Calculated properties

HgP₆ON₁₀ (C2/m)
functional: r2SCAN+rVV10
calculated direct gap Eg^dir: 2.93 eV